Within harmonic transition-state theory on r²SCAN+rVV10//rev-vdW-DF2, Al(CH3)2* + Ti(CH3)Cl3* → Al(CH3)2Cl* + Ti(CH3)Cl2* on Al3Ti(110) (Al termination) (remark: the same calculation in rev-vdW-DF2 missed its lab check on barriers; further bonds break past the saddle) is found to have a log10 of the forward rate coefficient in s⁻¹ per surface site at 200 °C, for unit coverages of the reactants of 8.5, a log10 of the forward rate coefficient in s⁻¹ per surface site at 300 °C, for unit coverages of the reactants of 9.2 and a log10 of the forward rate coefficient in s⁻¹ per surface site at 400 °C, for unit coverages of the reactants of 9.6.
polar orthorhombic (Pca21) Hf0.75Zr0.25O2 with Si on 6.25% of the cation sites (stress-free, one quasi-random Hf23Zr7Si2O64 cell, single domain, axis 1 the long one and 3 along the polarization as counted from fluorite) was studied in PBEsol (remark: not checked against measurements), where its piezoelectric stress constant e33 equals -1.96 C/m2, its piezoelectric stress constant e31 equals -2.41 C/m2, its piezoelectric stress constant e32 equals -1.61 C/m2, its piezoelectric stress constant e15 equals -0.57 C/m2 and its piezoelectric stress constant e24 equals 0.89 C/m2.
the reaction PtF6(g) + 3 H2O(g) → Pt(s) + 3/2 O2(g) + 6 HF(g) was studied in RPBE//rev-vdW-DF2 (remark: this method missed its lab check, putting depositions too far uphill), where its electronic reaction energy ΔEr equals -1.49 eV, its thermodynamic driving force as ΔG of reaction at 200 °C, each gas at 1 bar equals -3.93 eV, its thermodynamic driving force as ΔG of reaction at 300 °C, each gas at 1 bar equals -4.40 eV and its thermodynamic driving force as ΔG of reaction at 400 °C, each gas at 1 bar equals -4.87 eV.
Within LAK on r²SCAN geometries, an O atom (bonded to 3 Ga; 2.55 Å from the defect) at interstitial H (charge -1; as a hydroxyl; nearest metals Ga at 2.5 Å, Ga at 2.6 Å, Ga at 2.8 Å, Ga at 3.0 Å and Ga at 3.2 Å) in amorphous InGaO_x (In/Ga = 1/5) (remark: such values missed their lab check; a learned potential made the glass; metals trap two of the electrons, and in HSE06 such forms are almost never as stable as charge +1; includes a lasting rearrangement of the glass) is found to have a ¹⁷O C_Q of 5.08 MHz.
Within PBEsol on HSE06 geometries, a Ta dopant on a Hf site paired with a Ba dopant on a Hf site (Ta_Hf–Ba_Hf) in monoclinic HfO2 (space group P2_1/c, #14) (charge -2, spin 1/2, about C1 symmetry, nucleus: Ta with 7 O at 1.94 to 2.35 Å, part of the defect and with the most spin) (remark: transition-metal guests' couplings missed their lab check; the orbital term is left out, and may be large; the isotropic part lacks core polarization) is found to have an axial component b of the ¹⁸¹Ta hyperfine tensor (A∥ = A_iso + 2b) of -60.9 MHz.
Within r²SCAN-D4/SMD//B3LYP-D4, the aqueous reaction H2O2 + H4O4Si2 (SMILES O[Si]1(O)O[SiH2]O1) → Si(OH)2(OOH)(OSiH2OH) (undissociated molecules at 1 mol/L in pure water, no explicit solvent) (remark: checked against only a few measurements) is found to have a ΔG_rxn at 25 °C of -62.5 kJ/mol.
A Zn atom (bonded to 5 O; to 4 O without the defect; 2.45 Å from the defect) at interstitial H (charge -1; as a hydroxyl; nearest metals Zn at 2.4 Å, Zn at 2.4 Å, Zn at 2.7 Å, Zn at 2.9 Å and Ga at 3.3 Å) in amorphous GaZnO_x (Ga/Zn = 1/2) was studied in HSE06 on r²SCAN geometries (remark: such values missed their lab check; a learned potential made the glass; metals trap two of the electrons, and in HSE06 such forms are almost never as stable as charge +1; includes a lasting rearrangement of the glass; the sign means little, as η is near 1), where its C_Q(⁶⁷Zn) equals -17.8 MHz.
Within r²SCAN+rVV10//rev-vdW-DF2, the reaction CH2CH* → CH2* + CH* on Hf/N-terminated HfN(100) (remark: not checked against measurements) is found to have a reaction energy at infinite separation of the adsorbed species of 0.93 eV.
Within RPBE//r²SCAN+rVV10, the etch step (*N)2(*NH)Si(CF3) + HCl(g) → (*N)2(*NH)SiCl + CHF3(g) (HCl replacing CF3) on NH2/NH-terminated β-Si3N4(0001) (6.0 NH2/nm², 6.0 NH/nm²) (1.50 nm² cell) (remark: r2SCAN+rVV10 missed its lab check on barriers; a higher saddle may lie on the way; a proton is already shared or passed in the adsorbed state) is found to have a reaction barrier measured from the adsorbed initial state of 2.69 eV.
A Si atom (in C3H9Si; bonded to 3 C, and to O of the surface) of reacted SiMe3Cl (split into C3H9Si (on O and Y) and Cl (on Y)) on bare (111) slab of bixbyite-phase Y2O3 (coverage 0.52 per nm²) was studied in PBEsol ΔSCF on r²SCAN+rVV10 geometries (remark: its lab check passed, but had no case like this; other products may be lower), where its Si 2p3/2 BE (vs. E_vac of the adsorbate-free surface, one-point calibration to experiment) equals 105.66 eV.
Within optB88-vdW//rev-vdW-DF2, the reaction AlH3(N(CH3)3)* → AlH2(N(CH3)3)* + H* on Rh(111) precovered with 6.0 Cl per nm² (1.01 nm² cell) (remark: the same calculation in rev-vdW-DF2 missed its lab check on clean surfaces' barriers; the saddle has no imaginary mode on a rigid slab; the saddle is mainly another motion than the bond's breaking) is found to have a saddle-point energy with respect to the gaseous reactant of -3.44 eV and a TS energy shift, covered minus clean surface, gas-referenced of 0.34 eV.
Ga/P co-doped tetragonal Hf0.5Zr0.5O2 (P42/nmc) with 3.12% Ga and 3.12% P on the cation sites (stress-free, one quasi-random Hf15Zr15GaPO64 cell) was studied in HSE06 on r²SCAN+rVV10 geometries (remark: not checked against measurements), where its calculated Eg (counting any defect levels) equals 5.9 eV.
A Zr dopant on an Al site paired with a Si dopant on an Al site (Zr_Al–Si_Al) in α-Al2O3 (charge +1, spin 1/2, about C1 symmetry, nucleus: Al with 6 O at 1.84 to 1.98 Å, 3.66 Å from the atom with the most spin) was studied in DD-PBE0 on HSE06 geometries (remark: this charge is never the stable one), where its net spin within the atom's Voronoi cell equals 0.002 electrons.
Y on Ge's site in rutile GeO2 (space group P42/mnm) (charge +1, spin 1, about C2v symmetry, nucleus: Y with 8 O at 2.04 to 2.85 Å, part of the defect, 2.32 Å from the atom with the most spin) was studied in DD-PBE0 on HSE06 geometries (remark: the isotropic part lacks core polarization), where its isotropic part of the ⁸⁹Y hyperfine tensor equals 4.32 MHz and its A_dip(⁸⁹Y) (A∥ = A_iso + 2A_dip) equals -0.06 MHz.
Within optB88-vdW//rev-vdW-DF2, the reaction NH3* → NH2* + H* on Ir(111) precovered with 1.9 hfac per nm² (1.61 nm² cell, hfac: hexafluoroacetylacetonate) (remark: the same calculation in rev-vdW-DF2 missed its lab check on clean surfaces' barriers; the clean surface's cell may differ in width) is found to have a TS energy shift, covered minus clean surface, gas-referenced of 0.03 eV.
Ni(iPr-dad) adsorbed on Ni/Si-terminated NiSi(010) (axes b < a < c) (iPr-dad: 1,4-diisopropyl-1,4-diazabutadiene) was studied in rev-vdW-DF2 (remark: the surface itself rearranges), where its minimum adsorbate–surface Ni–Si distance equals 2.25 Å, its minimum Ni-Ni bond length between adsorbate and surface equals 2.45 Å, its minimum adsorbate–surface N–Si distance equals 1.76 Å, its maximum C-C bond length within the adsorbate equals 1.53 Å, its intra-adsorbate Ni–N bond length equals 2.09 Å and its longest intra-adsorbate C-N bond length equals 1.52 Å.
A C atom (in C2H6N; bonded to 3 H and N; one of 4 alike) of the adsorbed product of the step Ti(NMe2)3* → Ti(NMe2)2* + NMe2* (earlier: Ti(NMe2)4 dissociates at its bond to NMe2) on clean (110) surface of molybdenum (coverage 0.89 per nm²) was studied in r²SCAN+rVV10 (remark: the product may have lower forms), where its d_min(C–H) equals 1.09 Å, its C-H bond length (max) equals 1.10 Å, its carbon–nitrogen bond length equals 1.47 Å and its vertical offset Δz from the highest non-H atom of the pre-adsorption surface equals 2.9 Å.
A Zn atom (with a share of the trapped electrons; neighbours O at 1.94, 1.95 and 2.00 Å; nearest metal In at 2.61 Å; 3.31 Å from the defect) at interstitial H (charge -1; as a hydroxyl; nearest metals In at 2.5 Å, In at 2.6 Å, In at 2.8 Å, In at 2.9 Å and In at 3.3 Å) in amorphous InZnO_x (In/Zn = 1/2) was studied in r2SCAN (remark: such values missed their lab check; a learned potential made the glass; metals trap two of the electrons, and in HSE06 such forms are almost never as stable as charge +1; includes a lasting rearrangement of the glass), where its C_Q(⁶⁷Zn) equals 11.6 MHz and its quadrupolar asymmetry parameter ηQ equals 0.41.
Within r2SCAN, a Ga atom (bonded to 4 O; 2.41 Å from the defect) at interstitial H (charge +1; as a hydroxyl; nearest metals Ga at 2.3 Å, Ga at 2.4 Å, Ga at 2.7 Å, Ga at 2.8 Å and In at 2.9 Å) in amorphous InGaO_x (In/Ga = 1/1) (remark: such values missed their lab check; a learned potential made the glass) is found to have a C_Q (e²qQ/h) of ⁷¹Ga of -14.3 MHz and a quadrupolar asymmetry parameter ηQ of 0.68.
A P dopant on a N site paired with a P dopant on a N site (P_N–P_N) in GaN (charge 0, Cs symmetry, local vibrational mode: the highest of 4, mainly a stretch of Ga-P, in a phonon gap) was studied in r2SCAN (remark: its lab check passed, but had no case like this), where its harmonic vibrational frequency equals 496 cm⁻¹.
A surface O atom (bonded to 3 Zr, and to Si of the adsorbate; 0.9 Å below the adsorbate-free surface's top heavy atom) beside the adsorbed product of the step O-H* + SiH2Cl2 → O-SiH2Cl* + HCl on monoclinic ZrO2(-111) hydroxylated to 4.5 bridged OH groups/nm² (coverage 0.75 per nm²) was studied in r²SCAN+rVV10 (remark: the product may have lower forms), where its d_min(O–Zr) equals 2.23 Å, its O-Zr bond length (max) equals 2.44 Å and its d(O–Si_ads) equals 1.72 Å.
Within binary-encounter-Bethe (BEB) theory on G0W0 levels//ωB97X-D3(BJ), gaseous Mn(EtCp)2 (name: bis(ethylcyclopentadienyl)manganese) (remark: not checked against measurements; a ground state's spin is unsure) is found to have a total electron impact ionisation cross-section at 50 eV of 39.0 Å², a total electron impact ionisation cross-section at 70 eV of 41.1 Å², a total electron impact ionisation cross-section at 100 eV of 40.0 Å², a total electron impact ionisation cross-section at 200 eV of 32.0 Å², a total electron impact ionisation cross-section at 500 eV of 19.0 Å² and a total electron impact ionisation cross-section at 1000 eV of 11.6 Å².
MeOH adsorbed on AlN(0001), with three F for every four top Al atoms (coverage 1.00 per nm², intact) was studied in r²SCAN+rVV10 (remark: not checked against measurements; the slab has an unscreened polarization field; a bond of the surface opens), where its adsorption energy E_ads (negative = exothermic) equals -2.50 eV.
The reaction P(SiH3)3(g) → P(SiH3)2* + SiH3* (dissociative adsorption; P(SiH3)2 goes to the Si adatom and SiH3 to the Si rest atom) at an adatom and the nearest rest atom (bare Si and bare Si) on clean Si(111)-2×2 with adatoms (1.54 nm² cell) was studied in HSE06-D3(BJ)//r²SCAN+rVV10 (remark: not checked against measurements), where its reaction energy relative to the separated reactants equals -2.84 eV.